DFT results

Formula	Symmetry	Case	Functional	Remark	Result
low-density amorphous InGaZnO4 (5.53 g/cm³)	-	O atom (neighbours Ga at 1.87 Å (which has 3 O), Ga at 1.91 Å (4 O), In at 2.29 Å (6 O), In at 2.46 Å (6 O); 2.96 Å from the defect) at an O vacancy (charge +1; the missing O was bonded to 2 Ga and 2 Zn; nearest metals Zn at 1.8 Å, Ga at 2.1 Å, Ga at 2.4 Å, Zn at 2.6 Å and Ga at 3.1 Å)	LAK on r2SCAN geometries	a learned potential made the glass; this form is never the stable one in HSE06	s-orbital spin population in the atom's PAW sphere 0.003 electrons; l = 1 projected spin population in the atom's PAW augmentation sphere 0.048 electrons
wurtzite GaN alloyed with B at 8.33% of the cation sites	-	stress-free, one quasi-random Ga44B4N48 cell, single domain	DFT (r2SCAN)	the same calculation in r2SCAN+rVV10 missed its lab check	piezo coefficient d33 1.7 pm/V; piezo coefficient d31 -1.0 pm/V; piezo coefficient d15 -2.2 pm/V; effective piezoelectric coefficient d33,f of a clamped film along c 1.25 pm/V
the aqueous oxidation of the Si-H bond of Si(SiH3)(NH2)(OH)-H (a cluster model of silicon with nitrogen) by H2O2	-	3 further explicit waters, etchant at 1 mol/L, multistep oxidation	ωB97M-V/SMD//B3LYP-D4	this method missed its lab check; probably too high, as this functional overestimates saddles with a long O-O bond	electronic energy of the third transition state relative to the separated reactants (H-O forms, Si-H breaks, O-O breaks and 2 H transfers) 16.8 kJ/mol
amorphous SiO2 with one OH group per six Si atoms (Si36O75H6 model)	-	reaction Si-O + HF → Si-F + H-O of one molecule with one Si-O bond, at one 1.64 Å bond picked for a low transition state, with the attacked Si bonded to 4 O, and the leaving O to 2 Si at an angle of 120° to the bond, in the product	r2SCAN+rVV10	the glass is a bond-switching model	q_Bader(attacked Si) 3.28 e; Bader charge on the leaving O atom -1.45 e; Bader charge q of the F from the incoming molecule -0.85 e; Bader charge on the transferred H atom 0.65 e
an N dangling bond (backed by two Ga and one Al) near the interface of Si3N4 on the polar faces of Al0.25Ga0.75N	-	0.9 Å into the Al0.25Ga0.75N from interface 2, the N face, (000-1), of Al0.25Ga0.75N against Si3N4, total charge 0, reaction: N• + H2 → N-H + H	hybrid DFT (HSE06)	one path at one site in one model; the released atom ends up bonded, not free; an end point may not be fully relaxed; not checked against measurements	initial-state energy, EIS, with the lone neutral dangling bond and H2 in the gas phase as the energy zero 0.18 eV; E(separated products) − E(separated reactants) -0.35 eV
Σ15 (5-12)[11-2] symmetric tilt grain boundary in L12 Al3Sc	-	-	DFT (r2SCAN)	not checked against measurements	grain boundary formation energy 1.057 J m⁻²; area-normalized excess volume 0.44 angstrom
bare (001) surface of C54-TiSi2	-	surface Ti atom (bonded to H and 8 Si, and to P of the adsorbate; level with the adsorbate-free surface's top heavy atom) beside reacted PH3 (split into PH2 (on Si and Ti) and H (on Si and Ti)), coverage 0.64 per nm²	r2SCAN+rVV10	the thin slab distorts; the surface is metastable, as it has a lower form; other products may be lower	d_Ti-H 1.99 angstrom; length of the shortest titanium–silicon bond 2.58 angstrom; maximum Ti–Si bond length 3.06 angstrom; bond length between surface Ti and adsorbate P 2.55 angstrom
EtSH adsorbed on fluorinated α-Al2O3(0001), with 15.3 bridging F per nm²	-	coverage 0.73 per nm², intact	HSE06-D3//r2SCAN+rVV10	not checked against measurements	adsorption energy E_ads (negative = exothermic) -0.35 eV
4H-SiC(0001), with one H on each top Si atom, after replacing 9.2 H per nm² by F	-	removal of one surface atom as SiF(g), 0.98 nm² cell	HSE06//r2SCAN+rVV10	not checked against measurements; a rebuilt layer, which a real surface needn't reach; an upper bound; on the hexagonally stacked one of this polytype's two terraces	removal energy at the easiest site found, with any ligands taken from the surface 9.49 eV
single Bi atom on freestanding 1T-PtSe2 monolayer with one Se vacancy in the top Se layer	-	-	rev-vdW-DF2 on r2SCAN+rVV10 geometries	the same calculation in r2SCAN+rVV10 missed its lab check; may not be converged	maximum binding energy over all sites, relative to the free atom (positive = bound) 3.54 eV; ETS − E_free atom for penetration through the sheet -0.66 eV; most favorable site energy, adatom on the perfect sheet as reference -2.45 eV; energy difference between the penetration transition state and an adatom on the pristine sheet, positive if the transition state is higher 0.43 eV
CO2 on N-terminated ε-TaN(10-11)	-	-	r2SCAN+rVV10//rev-vdW-DF2	the same calculation in rev-vdW-DF2 missed its lab check	E_ads (negative if bound) -2.90 eV; reaction energy to form it from the gases H2O, CH4 and H2 -0.58 eV
amorphous In-Ga-Zn oxide (In:Ga:Zn = 1:3:6)	-	O atom (neighbours Zn at 1.91 Å (which has 4 O), Zn at 1.98 Å (4 O), Zn at 1.99 Å (4 O), Zn at 2.08 Å (5 O)), defect-free, quenched sample 1, 1 eV broadening, energy scale calibrated to ZnO's measured peak	r2SCAN with half a core hole	such values missed their lab check; a learned potential made the glass	O K-edge absorption onset at a cross section of 0.25 Mb 531.83 eV; O K-edge XAS centroid (528–548 eV) 538.70 eV; O K-edge XAS peak position (1st of 2 peaks) 536.0 eV; photon energy of O K-edge absorption peak 2 of 2 537.4 eV
interstitial H in amorphous Ga-Zn oxide (Ga:Zn = 2:1)	-	168-atom sample no. 7	HSE06 + transition-state theory with r2SCAN prefactors	a learned potential made the glass; the activation energy is too high, to judge by measurements	activation energy for defect diffusion (charge +1, 100–400 °C) 1.13 eV; log10 of the diffusion prefactor in cm²/s (charge +1, 100 to 400 °C) -1.9
alpha-quartz SiO2	P3221	Al on Si's site next to As on Si's site, charge +1, spin 1/2, about C1 symmetry, nucleus: O with 1 Si at 1.60 Å and 1 Al at 1.68 Å, 2.77 Å from the atom with the most spin	hybrid DFT (HSE06)	HSE06, which gave the structure, may spread the hole too far	local p-channel spin population (PAW-sphere projection) 0.067 electrons
clean Si(001)-2×1	-	reaction SiH4(g) → SiH3* + H* (dissociative adsorption; SiH3 goes to the Si atom and H to the Ga atom) at the two atoms of one dimer (bare Si and bare Ga), 2.36 nm² cell	rev-vdW-DF2//r2SCAN+rVV10	not checked against measurements	adsorption energy prior to reaction, negative for binding -0.39 eV; energy of reaction, from isolated reactants to product -1.17 eV
O at the coincidence interface of Ru(0001) with Si-terminated 3C-SiC(111)	-	one solute atom per 0.76 nm², matched at 4:3 surface cells, rotated by 30°, SiC strained by 1.4% and 1.4%	DFT (r2SCAN)	this method missed its lab check; an idealized interface, with no sites tried inside the SiC; includes a transfer of charge that parted faces wouldn't have	Rice-Wang ΔW_sep per solute, solute retained on the cleaved SiC surface (< 0 embrittling) -2.15 eV; ΔW_sep/A, solute on the SiC fracture surface -0.45 J m⁻²